Simulation summary

At the PBEsol at r2SCAN's lattice level, Ca on Al's site next to interstitial H in alpha-Al2O3 (space group R-3c) (charge +1, C1 symmetry) shows a bond length H-O (at the defect) of 1.022 Å and a distance H···O (to the nearest acceptor that the defect's H faces) of 1.667 Å. According to HSE06 at r2SCAN's lattice, a H interstitial next to a Sc atom occupying a Hf lattice site in baddeleyite-type HfO2 (charge state 0, C1 symmetry) has a bond length H-O (at the defect) of 0.981 Å and a distance H···O (to the nearest acceptor that the defect's H faces) of 1.808 Å. According to RPBE at r2SCAN's lattice, a vacancy of Zr next to interstitial H in HfZrO4 (space group Pc) (polar orthorhombic phase, Hf and Zr in alternate (001) planes, charge -1, C1 symmetry) has a bond length H-O (at the defect) of 0.984 Å, a distance H···O (to the nearest acceptor that the defect's H faces) of 1.978 Å and a bond length O-O (at the defect) of 1.494 Å. At the RPBE at r2SCAN's lattice level, interstitial F next to interstitial H in bixbyite In2O3 (space group Ia-3) (charge 0, C1 symmetry) shows a bond length H-O (at the defect) of 0.986 Å, a distance H···O (to the nearest acceptor that the defect's H faces) of 1.881 Å and a mean distance from F to 2 In neighbours (for the defect's F) of 2.158 Å. At the RPBE at r2SCAN's lattice level, a H interstitial next to a Sn atom occupying a Si lattice site in alpha-quartz SiO2 (charge state +1, C1 symmetry) shows a bond length H-O (at the defect) of 0.995 Å and a distance H···O (to the nearest acceptor that the defect's H faces) of 2.005 Å.